Computed values

When gaseous SnCl2(NH2)2 (name: diamidodichlorotin) is calculated with binary-encounter-Bethe (BEB) theory on G0W0 levels//ωB97X-D3(BJ) (remark: not checked against measurements), the total electron impact ionisation cross-section at 12 eV is 0.304 Å², the total electron impact ionisation cross-section at 15 eV is 2.34 Å², the total electron impact ionisation cross-section at 20 eV is 6.05 Å², the total electron impact ionisation cross-section at 30 eV is 11.1 Å², the total electron impact ionisation cross-section at 50 eV is 15.1 Å² and the total electron impact ionisation cross-section at 70 eV is 15.8 Å².
When an ordered monolayer of the thiol C6H5F9S (R-SH → RS* + H*, R = 1H,1H,2H,2H-perfluorohexyl, H* on a surface anion) on bare rutile TiO2(110) (2.09 molecules per nm², 2 per cell) is calculated with rev-vdW-DF2 (remark: not checked against measurements; sensitive to the slab's thickness), the monolayer formation energy per molecule from the uncoated substrate and the vapor (negative values favorable) is -1.37 eV and the monolayer formation energy per unit area from the uncoated surface and the gas (negative if favourable) is -2.9 eV/nm².
We ran ωB97M-V/SMD//B3LYP-D4 on the third transition state in the aqueous cleavage of the Si-N bond of SiF2-NH in the ring SiF2NH(SiH2NH) (a cluster model of silicon nitride) by HF (3 further explicit waters, etchant at 1 mol/L, associative path; at this point: Si-N breaks) and found that its Si-N Wiberg bond order (bond to the leaving group) is 0.17, its IAO charge on the central Si atom is 2.02 e and its IAO partial charge of the leaving nitrogen atom is -1.02 e.
When Al₃V (I4/mmm) (D022 structure, in shear on (010) along [100], other stresses relaxed) is calculated with r²SCAN, the effective elastic constant of the slowest sound wave at shear strain γ = 21% is 25.8 GPa.
When the Cd_Zn defect in sphalerite ZnSe (in the growth that favours it most, with chemical potentials relative to the elements of -1.53 eV for Cd and -1.7 eV for Zn) is calculated with r2SCAN with HSE06 band edges (remark: not checked against measurements), the formation energy at the VBM for charge state 0 is 0.14 eV and the midgap formation energy is 0.14 eV.
We ran RPBE//r2SCAN+rVV10 on the reaction 1/2 I2(g) → I(surface) on initially unpassivated ruthenium (0001) surface with iodine adsorbed to an areal density of 7.9 atoms/nm² (0.76 nm² cell) (remark: r2SCAN+rVV10 missed its lab check) and found that its cumulative average reaction energy up to this coverage, starting from zero is -0.94 eV and its average reaction energy from 5.3 per nm² to this coverage is 0.84 eV.
When vanadium on the titanium site in tetragonal TiSrO₃ (I4/mcm) (net spin 0 μB at charge +1 and 1 μB at charge 0) is calculated with r²SCAN (remark: depends on the cell's size; may include a distortion of the host itself; such values missed their lab check), the reorganisation energy λ for q = +1, starting at the q = 0 equilibrium geometry is 0.91 eV, the Huang–Rhys factor in charge state +1, starting from the geometry of charge state 0 is 19, the ħω_eff, charge state q = +1, along the +1/0 configuration coordinate is 38 meV, the reorganisation energy λ for q = 0, starting at the q = +1 equilibrium geometry is 0.88 eV, the Huang–Rhys factor in charge state 0, starting from the geometry of charge state +1 is 20 and the ħω_eff, charge state q = 0, along the +1/0 configuration coordinate is 35 meV.
When the (La_Zr + C_O) complex in ordered Hf₀.₅Zr₀.₅O₂ (Pc) (polar orthorhombic phase, Hf and Zr in alternate (001) planes, charge 0, spin 1/2, on the O site with 1 Hf and 2 Zr at a mean 2.11 Å, about C1 symmetry, nucleus: Zr with 7 O at 2.00 to 2.45 Å and 1 C at 2.18 Å, 2.18 Å from the atom with the most spin) is calculated with HSE06, the C_Q(⁹¹Zr) is 75.7 MHz, the asymmetry parameter η is 0.57, the Voronoi atomic spin population ρ is 0.012 electrons, the net s-electron spin within the atom's projector augmented-wave sphere is 0.002 electrons, the p-orbital spin population in the atom's PAW sphere is 0.002 electrons and the d-projected spin magnetization within the atom's PAW sphere is 0.005 electrons.
We ran rev-vdW-DF2 on a bilayer of GaSe-type Ga2SSe (Se-Ga-Ga-S from the bottom) on GaSe in AbbA BccB stacking (sites lettered from the bottom, anions in capitals, strained to a common lattice) (remark: not checked against measurements; sensitive to the choice of valence shells) and found that its vdW gap d_vdW (atomic plane to atomic plane) is 3.235 angstrom.
We ran rev-vdW-DF2//r2SCAN+rVV10 on the reaction H* + H* → H2(g) (recombinative desorption; both atoms leave one Si atom) with both atoms from the first of two neighbouring top atoms that aren't dimerised (SiH-H and SiH-H) on H-covered Si(001)-2×1, strained by −1.5% in its plane (2.29 nm² cell) (remark: r2SCAN+rVV10 missed its lab check on barriers; a higher saddle may lie on the way; includes a rearrangement after desorption) and found that its effective energy barrier including the desorption step (largest climb from any state to any later state) is 1.76 eV.
We ran PBE0-D3(BJ)//ωB97X-D3(BJ) on the gas-phase ion-pair formation e⁻ + Sc(OH)(OiPr)2 → Sc(OiPr)2⁺ + OH⁻ + e⁻ (remark: not checked against measurements) and found that its thermodynamic threshold (T = 0 K) is 9.16 eV.
We ran r²SCAN on interstitial H at the P core of the Lomer edge dislocation in GaP (F-43m) (Burgers vector 1/2⟨110⟩, line along ⟨110⟩, glide plane (001), core structure: 5/7 ring, one defect per 15.4 Å of line) (remark: this method missed its lab check in Si; may be much too strong, as the cell's other dislocations add to the shear; includes the potential of a charged line, which depends on the cell; the crystal between the cell's cores is strongly sheared) and found that its defect–dislocation binding energy at midgap E_F, q = -1 at the core and q = +1 in the bulk, positive for attraction is 1.30 eV, its dislocation binding energy of the defect with charge +1, positive if attractive is 0.47 eV and its dislocation binding energy of the defect with charge -1, positive if attractive is 1.51 eV.